First-principles data

ZrSn₂PtS₈ in C2/m, No. 12
functional: PBEsol
calculated widest band gap in the vicinity of the Fermi level: 0.625 eV
calculated highest occupied to lowest unoccupied eigenvalue gap: 0.625 eV

Cs₂NaVF₆ in R3̄m, No. 166, neutral Cs-site vacancy (v_{Cs}) (site 1 of 2), 40-atom supercell
functional: LC-ωPBE
remark: doubtful
calculated widest band gap in the vicinity of the Fermi level: 4.757 eV

HfMnO₄ in P2/c, No. 13, (010) facet, 15.4 Å slab
functional: HISS
remark: not the ground state
maximum atom-resolved spin moment: 2.716 μB

LN-type ZnTiO₃
functional: HISS
calculated widest band gap in the vicinity of the Fermi level: 5.383 eV
calculated highest occupied to lowest unoccupied eigenvalue gap: 5.383 eV
expt.: ZnTiO3 (R-3): band gap = 3.06 eV

CsRbTe in P4/nmm, neutral Rb-on-Cs antisite, 24-atom cell
functional: HSE06
calculated widest band gap in the vicinity of the Fermi level: 2.587 eV
calculated highest occupied to lowest unoccupied eigenvalue gap: 2.587 eV

MoSi₇C₈ in I4̄m2, No. 119, Ge substituting for Si (Ge_{Si}) (site 1 of 2), 1 in every 14 substituted
functional: SevenNet-0 (machine-learned potential)
substitutional energy: 1.38 eV

TaNb4Si3 in I4/mcm
functional: r2SCAN+SOC
remark: doubtful: it includes the strain energy of another functional's geometry
ΔE_f: -0.69 eV per atom

LaYNi2Ge4 in Amm2, (110) surface, 7.4 Å film
functional: MS-B86bl
near-Fermi-level density of states (DOS, window half-width ≈ 0.2 eV): 0.573 states/eV per atom

Ca2Al2SiGeO8F2 in C2
functional: PBE0
calculated VBM–CBM gap: 7.36 eV

Pd2Au5Ag2, (001) film, about 8 Å thick (on the ordered crystal's own axes), with Zn for the outermost Au
functional: rev-vdW-DF2
near-Fermi-level density of states (DOS, window half-width ≈ 0.2 eV): 0.351 states/eV per atom

Co3PdNi2 in P-6m2, (11-20) surface, 5.1 Å film
functional: r²SCAN
remark: doubtful
spin polarization near E_F: -63.53 %

PtAg₁₅ in P6̄m2, No. 187, neutral C interstitial defect (Cᵢ), 32-atom supercell
functional: PBEsol
remark: doubtful: the cell, or its vacuum, may be too small for this result
largest displacement of a host atom: 0.800 angstrom